Computed values

At the transition-state theory on r2SCAN+rVV10 level, the reaction Hf(OiPr)4 → Hf(OiPr)3* + OiPr* (Hf(OiPr)4 = tetraisopropoxohafnium) at a full inhibitor layer of aniline (bound by aniline → C6H6N* + ½ H2; 2.7 per nm²) on clean W(110) surface (10 Pa gas pressure, 1.48 nm² cell) (remark: not checked against measurements; with estimated vibrations) shows a log₁₀ of the Arrhenius prefactor for the surface reaction starting from the adsorbed state, in s⁻¹, at 250 °C of 10.3 and a log10 of the rate constant from the adsorbed state in s⁻¹ at 250 °C of -2.4. At the transition-state theory on r2SCAN+rVV10 level, the reaction Ru(dmbd)(CO)2* + H2 → Ru(dmbd)(CO)(H2)* + CO on a-HfO₂ (OH coverage 6.7 nm⁻²) after Ru(dmbd)(CO)₃(g) → Ru(dmbd)(CO)₂(ads) + CO(g) (10 Pa gas pressure, 1.19 nm² cell) (remark: not checked against measurements; one patch of a glass that a learned potential made; the ligand could probably leave far faster unaided; the precursor's own reaction is doubtful; with estimated vibrations) shows a log₁₀ of the Arrhenius prefactor for the surface reaction starting from the adsorbed state, in s⁻¹, at 250 °C of 13.1 and a log10 of the rate constant from the adsorbed state in s⁻¹ at 250 °C of -5.0. At the transition-state theory on r2SCAN+rVV10 level, the reaction NiCp2 → C10H9Ni* + H* (by C-H scission, with the H going to the surface's N; NiCp2 = bis(cyclopentadienyl)nickel) on clean TiN(100) (10 Pa gas pressure, 1.16 nm² cell) (remark: this method missed its lab check on sticking probabilities; a higher saddle may lie on the way; a lower path may exist; the adsorbed molecule has a nearly broken bond; with estimated vibrations) shows a log₁₀ of the Arrhenius prefactor for the surface reaction starting from the adsorbed state, in s⁻¹, at 250 °C of 13.1 and a log10 of the rate constant from the adsorbed state in s⁻¹ at 250 °C of -0.3. At the transition-state theory on r2SCAN+rVV10 level, the reaction HfCl4 → HfCl4* (between the inhibitors) at a full inhibitor layer of pivalic acid (bound by tBuCOOH → C5H9O2* + ½ H2; 3.8 per nm²), less one molecule per cell, on clean Ru(0001) surface (10 Pa gas pressure, 1.57 nm² cell) (remark: not checked against measurements; from a constrained structure, not a true saddle; the inhibitors move aside, over an unknown barrier; the top may be a constrained point on the way into the layer; with estimated vibrations) shows a log₁₀ of the Arrhenius prefactor for the surface reaction starting from the adsorbed state, in s⁻¹, at 250 °C of 12.4. At the transition-state theory on r2SCAN+rVV10 level, the reaction [C6H6N]* + CoCp(CO)2 → C5H5* + [C6H6N]Co(CO)2 (CoCp(CO)2 = dicarbonyl(cyclopentadienyl)cobalt) at a full inhibitor layer of aniline (bound by aniline → C6H6N* + ½ H2; 5.4 per nm²) on clean Cu(111) surface (10 Pa gas pressure, 1.48 nm² cell) (remark: not checked against measurements; from a constrained structure, not a true saddle; the top may be a constrained point on the way into the layer; with estimated vibrations) shows a log₁₀ of the Arrhenius prefactor for the surface reaction starting from the adsorbed state, in s⁻¹, at 250 °C of 12.1 and a log10 of the rate constant from the adsorbed state in s⁻¹ at 250 °C of -49.2.